{"formula": "Ge4SSeTe2", "sg": "R3m, No. 160", "xc": "r²SCAN", "directional harmonic mean hole mass ⟨1/mh*⟩⁻¹ [m_0]": 0.355}
{"formula": "RuCuAl", "sg": "P4/nmm, No. 129", "xc": "r²SCAN", "remark": "without LO-TO splitting", "highest Γ-point phonon frequency [cm^-1]": 332}
{"formula": "Al5N2As3", "sg": "Imm2, No. 44", "xc": "rev-vdW-DF2", "calculated energy band gap [eV]": 0.00}
{"formula": "HfTi5C3", "sg": "P31m", "xc": "GGA-PBEsol", "elastic modulus C33 [GPa]": 251.4, "elastic modulus C44 [GPa]": 22.66, "Poisson's ratio (Hill)": 0.309}